Calculated properties

Crystal & Symmetry & Functional & Remark & Energy of formation [eV/atom] \\
\hline
Mo3TiS8 & P-6m2 & PET-OMAD-S (machine-learned potential) & doubtful: it includes the strain energy of another functional's geometry & -1.0 \\